First-principles data

[RPBE//rev-vdW-DF2] bond scission of adsorbed CH₃C(O)NCH₂ that gives CH₃C(O)NCH* and H* on copper (111) (remark: not checked against measurements): reaction energy relative to isolated adsorbed species, without coadsorbate interactions = 0.80 eV
[optB88-vdW//rev-vdW-DF2] the reaction Al(CH3)* + H* → Al* + CH4* on Rh(111) (remark: this method puts whole depositions too far uphill): reaction energy relative to isolated adsorbed species, without coadsorbate interactions = 0.55 eV
[r²SCAN+rVV10//rev-vdW-DF2] decomposition of surface-bound CHNH₂ to surface-bound NH₂ and CH on silicon-terminated C54-TiSi₂(111) (remark: not checked against measurements): reaction energy relative to isolated adsorbed species, without coadsorbate interactions = -0.97 eV
[r²SCAN+rVV10] amorphous Si₃N₄ substrate covered with NH₂ at 4.3 per nm² and NH at 4.3 per nm², etch step (*N)2(*NH)Si(NH2) + H2O(g) → (*N)2(*NH)Si(OH) + NH3(g) (H2O replacing NH2), at the Si that starts bonded to N at 1.71, N at 1.71, N at 1.81 and N at 1.85 Å, whose 1.71 Å bond breaks, 1.16 nm² cell (remark: not checked against measurements; its edge-sharing tetrahedra may be unusually reactive; one patch of a glass that a learned potential made; one site of one small amorphous model; other bonds change too; the surface is metastable, as it has a lower form): overall reaction energy (isolated reactants to isolated products) = -0.21 eV, reaction energy from separated reactants to adsorbed products = -0.76 eV